{"formula": "a-HfO₂ (6.7 OH/nm²)", "case": "reaction O-H* + Hf(NMe2)4 → O-Hf(NMe2)3* + HNMe2 (Hf(NMe2)4 = tetrakis(dimethylamido)hafnium) at a full inhibitor layer of imidazole (bound by imidazole + OH* → C3H3N2* + H2O; 3.3 per nm²), 1.19 nm² slab cell, gas phase at 10 Pa", "xc": "transition-state theory on r2SCAN+rVV10", "remark": "not checked against measurements; one patch of a glass that a learned potential made; with estimated vibrations", "log10 of the net rate per site in s⁻¹, ignoring competing reactions (150 °C)": 4.1, "log10 of the net rate per site in s⁻¹, ignoring competing reactions (250 °C)": 4.1, "log10 of the net rate per site in s⁻¹, ignoring competing reactions (350 °C)": 4.0}
{"formula": "pristine TiN(100)", "case": "reaction [C5H9O2]* + Mo(CO)6 → [C5H9O2]Mo(CO)5* + CO at a full inhibitor layer of pivalic acid (bound by tBuCOOH → C5H9O2* + ½ H2; 3.9 per nm²), less one molecule per cell,, 1.78 nm² slab cell, gas phase at 10 Pa", "xc": "transition-state theory on optB88-vdW//r2SCAN+rVV10", "remark": "not checked against measurements; from a constrained structure, not a true saddle; its electronic state is in doubt; the final products' energy is unknown; with estimated vibrations", "log10 of the net rate per site in s⁻¹, ignoring competing reactions (150 °C)": -52.7, "log10 of the net rate per site in s⁻¹, ignoring competing reactions (250 °C)": -43.0, "log10 of the net rate per site in s⁻¹, ignoring competing reactions (350 °C)": -36.4}
{"formula": "bare W(110)", "case": "reaction Ru(EtCp)2 → Ru(EtCp)* + EtCp* (Ru(EtCp)2 = bis(ethylcyclopentadienyl)ruthenium) at a full inhibitor layer of butanethiol (bound by BuSH → C4H9S* + ½ H2; 6.1 per nm²), less one molecule per cell,, 1.48 nm² cell, gas at 10 Pa", "xc": "transition-state theory on r2SCAN+rVV10", "remark": "not checked against measurements; a structure isn't fully relaxed; from a constrained structure, not a true saddle; the final products' energy is unknown; the reference layer relaxed to a lower form; with estimated vibrations", "log10 of the net rate per site in s⁻¹, ignoring competing reactions (150 °C)": -50.8, "log10 of the net rate per site in s⁻¹, ignoring competing reactions (250 °C)": -41.5, "log10 of the net rate per site in s⁻¹, ignoring competing reactions (350 °C)": -35.1}
{"formula": "bare Cu(111)", "case": "reaction [C6H12BO2]* + HfCl4 → Cl* + [C6H12BO2]HfCl3* at a full inhibitor layer of pinacolborane (bound by HBpin → BC6H12O2* + ½ H2; 2.7 per nm²), 1.48 nm² cell, gas at 10 Pa", "xc": "transition-state theory on rev-vdW-DF2//r2SCAN+rVV10", "remark": "not checked against measurements; from a constrained structure, not a true saddle; the product can fall back, so it assumes a further step that takes 1 s; the top may be a constrained point on the way into the layer; with estimated vibrations", "log10 of the net rate per site in s⁻¹, ignoring competing reactions (150 °C)": -21.2, "log10 of the net rate per site in s⁻¹, ignoring competing reactions (250 °C)": -19.6, "log10 of the net rate per site in s⁻¹, ignoring competing reactions (350 °C)": -18.5}
{"formula": "bare ruthenium(0001)", "case": "reaction [C4H9S]* + HfCp2Me2 → Me* + [C4H9S]Hf(C5H5)2Me (HfCp2Me2 = bis(cyclopentadienyl)dimethylhafnium) at a full inhibitor layer of butanethiol (bound by BuSH → C4H9S* + ½ H2; 5.7 per nm²), 1.57 nm² slab cell, gas phase at 10 Pa", "xc": "transition-state theory on optB88-vdW//r2SCAN+rVV10", "remark": "not checked against measurements; an inhibitor lifts off the surface, over an unknown barrier; from a constrained structure, not a true saddle; the final products' energy is unknown; with estimated vibrations", "log10 of the net rate per site in s⁻¹, ignoring competing reactions (150 °C)": -74.7, "log10 of the net rate per site in s⁻¹, ignoring competing reactions (250 °C)": -61.1, "log10 of the net rate per site in s⁻¹, ignoring competing reactions (350 °C)": -51.8}
{"formula": "a-SiO₂ (4.1 OH/nm²)", "case": "reaction Mo(MeCp)(CO)2(NO) → Mo(MeCp)(CO)(NO)* + CO (Mo(MeCp)(CO)2(NO) = dicarbonyl(methylcyclopentadienyl)(nitrosyl)molybdenum) at a full inhibitor layer of acetic acid (bound by AcOH + OH* → C2H3O2* + H2O; 3.4 per nm²), 1.45 nm² slab cell, gas phase at 10 Pa", "xc": "transition-state theory on rev-vdW-DF2//r2SCAN+rVV10", "remark": "not checked against measurements; an unconfirmed saddle; one patch of a glass that a learned potential made; the separated products may be too high; the slab has a lower form; with estimated vibrations", "log10 of the net rate per site in s⁻¹, ignoring competing reactions (150 °C)": -19.4, "log10 of the net rate per site in s⁻¹, ignoring competing reactions (250 °C)": -16.1, "log10 of the net rate per site in s⁻¹, ignoring competing reactions (350 °C)": -13.8}
{"formula": "amorphous Al2O3 with 7.2 OH per nm², carrying the product of O-H* + Ru(acac)2(CO)2 → O-Ru(acac)(CO)2* + Hacac", "case": "reaction Ru(acac)(CO)2* + H2 → RuH(CO)2* + Hacac, 2.22 nm² slab cell, gas phase at 10 Pa", "xc": "transition-state theory on ωB97M-V//r2SCAN+rVV10", "remark": "not checked against measurements; one patch of a glass that a learned potential made; the slab has a lower form", "log10 of the net rate per site in s⁻¹, ignoring competing reactions (150 °C)": -0.8, "log10 of the net rate per site in s⁻¹, ignoring competing reactions (250 °C)": -0.1, "log10 of the net rate per site in s⁻¹, ignoring competing reactions (350 °C)": 0.3, "log10 of the net rate per site in s⁻¹, ignoring competing reactions (450 °C)": 0.6}